Calculated properties

Compound  Symmetry  Theory  Calculated minimum direct band gap [eV]  measured
Cs2TeI6  Fm-3m  HSE06  2.13  -
rhombohedral AlLaO3  R-3c, #167  r²SCAN+rVV10  4.38  band gap = 5.6 eV (perovskite)